Within ωB97X-D3(BJ), the gas-phase reaction CH3CH2OH + cyclo[OSiH2OSiH2OSiH2OSiH2] → CH3CH2OSiH2OSiH2OSiH2OSiH2OH (second reactant: a molecular model of a siloxane ring of four Si; surface modeled: silica) is found to have a Hirshfeld charge of the reaction-site Si atom in the product of 0.48 e.
the gas-phase reaction CH3C(O)OH + Si(O)(OSiH3)2 → Si(OH)(OSiH3)2(OC(O)(CH3)) (second reactant: a molecular model of a silanone, which is an Si=O; surface modeled: silica) was studied in ωB97X-D3(BJ), where its Hirshfeld charge of the reaction-site Si atom in the product equals 0.61 e.